MACE-MPA-0 (machine-learned potential) gives intermetallic W12Pt2AgAl [P2/m, No. 10] a bulk modulus of 298 GPa.